tetragonal YAgTe₂ (P4̄2₁m), temperature: 300, bands: hse06, doping: 20 / Boltzmann transport at a constant relaxation time (r2SCAN's bands fitted to HSE06's, with spin-orbit coupling) / Seebeck coefficient at 300 K and a hole concentration of 10²⁰ cm⁻³ in the constant relaxation time approximation: 95 μV K⁻¹ / hole m*_cond at p = 10²⁰ cm⁻³ and 300 K: 0.46 m_0 / Fermi surface complexity factor at 300 K for a hole concentration of 10²⁰ cm⁻³: 2.0 / p-type power factor maximised over carrier concentration at 300 K for a 10 fs scattering time: 5.5 μW/(cm K²) / maximum p-type power factor along the best axis at 300 K (τ = 10 fs): 5.6 μW/(cm K²) / p-type power factor anisotropy at 300 K (best-axis peak over worst-axis value at the same doping): 1.0
Sr4Cu2O7 (P21/c), temperature: 300, bands: hse06, doping: 20 / Boltzmann transport at a constant relaxation time (r2SCAN's bands fitted to HSE06's, with spin-orbit coupling) / Seebeck coefficient at 300 K and a hole concentration of 10²⁰ cm⁻³ in the constant relaxation time approximation: 218 μV K⁻¹ / hole m*_cond at p = 10²⁰ cm⁻³ and 300 K: 1.91 m_0 / Fermi surface complexity factor at 300 K for a hole concentration of 10²⁰ cm⁻³: 1.4 / p-type power factor maximised over carrier concentration at 300 K for a 10 fs scattering time: 7.5 μW/(cm K²) / maximum p-type power factor along the best axis at 300 K (τ = 10 fs): 14.4 μW/(cm K²) / p-type power factor anisotropy at 300 K (best-axis peak over worst-axis value at the same doping): 5.4